crystal; space group; functional; result
Ti2Ta2Cr; P-1; optPBE-vdW; electronic DOS in a window of about ±0.4 eV centered on the Fermi energy 1.335 states/eV per atom
WMo₅; Cmmm; r2SCAN-L; electronic DOS in a window of about ±0.4 eV centered on the Fermi energy 0.608 states/eV per atom
NiCoLa₂Se₆; R3̄; HSE06; electronic DOS in a window of about ±0.4 eV centered on the Fermi energy 0.352 states/eV per atom
VTaC2; P4mm; PBEsol; "electronic DOS in a window of about ±0.4 eV centered on the Fermi energy 0.468 states/eV per atom; G_VRH 215.8 GPa; Young's modulus E in the Hill approximation 529.3 GPa; second-order elastic constant C11 620.5 GPa; second-order elastic constant C12 242.0 GPa; second-order elastic constant C13 136.1 GPa"